According to r2SCAN, trigonal Sc₉In₃O₂ [P-3m1] has a field gradient Vzz (O) of -0.04 ×10²¹ V/m², a field gradient's asymmetry (O) of 0.00, a quadrupole coupling size (O) of 0.025 MHz and a highest NQR line (O) of 0.007 MHz.